Rb3CdNp2O9 in P-3m1 was studied in r2SCAN shifted to the HSE06 gap, where its refractive index perpendicular to the c axis at 589 nm equals 2.17 and its index of refraction for c-polarized light (589 nm) equals 2.19. Mn2Al13 in P-1 was studied in r²SCAN, where its Mn 3d orbital occupancy per atom equals 6.1, its manganese 3d band centre (filled states only, Fermi level at zero) equals -2.21 eV, its Al 3p orbital occupancy per atom equals 2.1 and its aluminum 3p band centre (filled states only, Fermi level at zero) equals -4.22 eV. Within r²SCAN, CaCoNi2Ga4 in R-3m is found to have an on-site magnetic moment m_Co of 1.06 μB and an on-site magnetic moment m_Ni of 0.12 μB. Na2SrHgSb2 in Pmc2_1 was studied in HSE, where its calculated band gap equals 0.3 eV. Within r2SCAN shifted to the HSE06 gap, La2GeMoO8 in I-4 is found to have an absorption threshold for vertical transitions at α = 1 μm⁻¹ of 4.07 eV, a calculated onset–gap separation (E_onset − E_gap) of 0.15 eV, an absorption threshold for vertical transitions at α = 10 μm⁻¹ of 4.15 eV, an α at 589 nm (direct transitions only) of 0.00 per μm and a η_max of an ideal 0.5 μm thick solar cell (direct transitions only) of 0.0 %. Eu3Zr(PO4)4 in Cm was studied in r²SCAN, where its average volume per atom equals 12 Å^3/atom. Within r2SCAN+rVV10, K2AgLaBr6 in P2_1/c is found to have a principal EFG component Vzz at the La site of 1.52 ×10²¹ V/m², an asymmetry parameter η of the La EFG tensor of 0.49, a La NQCC (absolute value) of 7.59 MHz and a highest-frequency La NQR line of 1.59 MHz. Within r2SCAN+rVV10, LiMnUSe4 in Imma is found to have a worst-axis resistivity scaling figure of merit ρ0 × λ of 136 ×10⁻¹⁶ Ω m² and a current spin polarisation P of 100 %. Cu2TiSn in P4/mmm was studied in r²SCAN, where its nearest-neighbour Cu–Sn distance equals 2.79 Å and its nearest-neighbour Cu–Ti distance equals 2.79 Å. Sr2PtTiO6 in I4/m was studied in HSE, where its calculated smallest direct band-gap energy Eg,dir equals 2.60 eV, its calculated band gap in the presence of spin-orbit coupling equals 2.48 eV and its calculated minimum direct band gap with spin-orbit coupling equals 2.52 eV. Within r²SCAN, Ba2GeSi3O10 in P21 is found to have a C11 of 78.2 GPa, a C12 of 38.5 GPa, a C13 of 21.2 GPa, a C22 of 99.7 GPa, a C23 of 35.5 GPa and a C33 of 137 GPa. Within r2SCAN+U, Rb3CeF6 in Fm-3m is found to have a principal EFG component Vzz at the Ce site of 0.00 ×10²¹ V/m², a principal EFG component Vzz at the F site of -1.65 ×10²¹ V/m² and an asymmetry parameter η of the F EFG tensor of 0.00. Within r²SCAN, Cr3FeNi12 in P4/mmm is found to have a DOS(EF) of 1.06 per eV per atom. Within r²SCAN, GdPt in Pnma is found to have a d ln μ/d ln V of the magnetic moment μ of 0.07 and a bulk modulus B of 106 GPa. Within r²SCAN, Sr2PdPtZn in Imm2 is found to have a real part of the dielectric function at 633 nm of -1.6 and an imaginary part of the dielectric function at 633 nm of 9.0. Within r²SCAN, Ba3Zn2Ga2 in C2/m (remark: metallic, and in good metals electrons carry most of the heat) is found to have a K/μ of 2.91, a longitudinal sound velocity vL of 2.67 km/s, a shear wave velocity of 1.29 km/s, a mean sound speed of 1.45 km/s, a ΘD of 136 K and an amorphous limit of the lattice thermal conductivity of 0.29 W/m-K. Experiment gives Zr2Al3 (Fdd2) a density of 4.7 g/cm³ (X-ray density). Within r²SCAN, Zr2Al3 in P4/m is found to have a shear modulus of 76.1 GPa, an E-modulus of 185 GPa, a Poisson coefficient of 0.21, a density ρ of 4.71 g/cm3, a bulk modulus B of 107 GPa and a universal anisotropy index A^U of 0.39. Within r²SCAN, MnCo3 in I4/mmm is found to have a worst-axis resistivity scaling figure of merit ρ0 × λ of 13.3 ×10⁻¹⁶ Ω m² and a current spin polarisation P of 64 %. Within r2SCAN+U+rVV10, Tl3MnIn3I8 in R-3m is found to have a calculated band gap of 1.9 eV. Within r²SCAN, MoRuZn in I4mm is found to have a ΔHf of 0.0 eV/atom. Within r²SCAN, Ca2Cu(PO4)2 in P-1 is found to have a C24 of -14.7 GPa, a C25 of -0.6 GPa, a C26 of -12.5 GPa, a C34 of -13.1 GPa, a C35 of 10.0 GPa and a C36 of -1.5 GPa. Within HSE, Zr2MoO6 in P-1 is found to have a calculated smallest direct band-gap energy Eg,dir of 1.79 eV. Ti6Ni16Si7 in Fm-3m was studied in r²SCAN, where its DOS(EF) equals 0.58 per eV per atom. Within r²SCAN, GdY2Mg3HgAl2 in Amm2 is found to have an average Bader charge of Gd of 1.27 e, an average Bader charge of Y of 1.48 e, an average Bader charge of Mg of 1.34 e, an average Bader charge of Hg of -3.12 e and an average Bader charge of Al of -2.57 e. KNaVO3 in C2/c was studied in HSE, where its calculated smallest direct band-gap energy Eg,dir equals 3.26 eV. La4SiPS2 in P2/m was studied in r2SCAN+rVV10, where its CIELAB lightness L* equals 58, its colour parameter a* equals 2, its CIE b* equals -4 and its colour coordinate C* (CIELAB) equals 5. Ni2Sc3B2N3 in I4/mmm was studied in r²SCAN, where its imaginary part of the interband dielectric function at 0.5 eV equals 21, its imaginary part of the interband dielectric function at 0.75 eV equals 14, its imaginary part of the interband dielectric function at 1 eV equals 9.9, its imaginary part of the interband dielectric function at 1.25 eV equals 9.3, its imaginary part of the interband dielectric function at 1.5 eV equals 7.0 and its imaginary part of the interband dielectric function at 2 eV equals 4.9. Within r²SCAN, Ca2AuN in R-3m is found to have a band gap pressure coefficient of -38.0 meV/GPa, a calculated dE_g/d ln V of 2.32 eV, a calculated direct band gap deformation potential ∂Eg,dir/∂ln V of 2.32 eV and a bulk modulus B of 61.1 GPa. Within r²SCAN, Sc6As2PSe3 in C2/m is found to have a DOS(EF) of 0.39 per eV per atom. NiScIO6 in P-31c was studied in r²SCAN, where its average volume per atom equals 11 Å^3/atom. Pd5Se4 in P2_1/c was studied in r²SCAN, where its ΔHf equals -0.3 eV/atom. C6H2N10O10 in P2_1/c was studied in r2SCAN+rVV10, where its principal EFG component Vzz at the H site equals 2.52 ×10²¹ V/m², its asymmetry parameter η of the H EFG tensor equals 0.02, its H NQCC (absolute value) equals 0.174 MHz and its highest-frequency H NQR line equals 0.131 MHz.